First-principles data

## TiSiC₂ (P4̄m2)
PBEsol results
energy of formation: 0.0 eV per atom

## W3NbS4Se4 (P3m1)
r²SCAN results
remark: doubtful: it includes the strain energy of another functional's geometry
energy of formation: -0.8 eV per atom

## Li₂TaNbSe₆ (P4/m)
SevenNet-l3i5 (machine-learned potential) results
energy of formation: -0.7 eV per atom

## rock-salt ZnO (Fm-3m)
PBE results
energy of formation: -1.3 eV per atom
measured: ZnO (zincite, P63mc): formation enthalpy -348.3 kJ/mol, or -1.805 eV/atom (298 K)